IGZO (R3m, No. 160), Si_Zn center, ordered host, 1×10²⁰ defects per cm³ in charge state +2, excluding free-carrier scattering | PBEsol (partly with r²SCAN force constants) + T-matrix and Boltzmann transport (remark: the same calculation in r2SCAN missed its lab check on dopants that give free carriers; the real, disordered material conducts heat much less well) | average defect scattering rate of 1.5 THz phonons from mass contrast alone 0.18 ns⁻¹